Calculated properties

[r²SCAN on r²SCAN+rVV10 geometries] clean Al(111), adsorbed product of the step AlHMe2 → AlMe2* + H*, coverage 0.91 × 10¹⁴ cm⁻² (remark: the product may have lower forms): work function Φ of the adsorbate/substrate system = 4.12 eV